Calculated properties

crystal & space group & system & theory & calculated E$_g$ [eV] \\
\hline
rhombohedral Si$_3$C & R3m & P = 5 GPa & vdW-DF2 & 0.00 \\